r2SCAN with HSE06 band edges predicts that nitrogen at the selenium position (N_{Se}) in Ba2B4Se13 [P21/c] (site 4e, (x, y, z) = (0.09, 0.12, 0.49), μ limit with the lowest defect E_form) has a formation energy for EF in the middle of the band gap of 2.83 eV.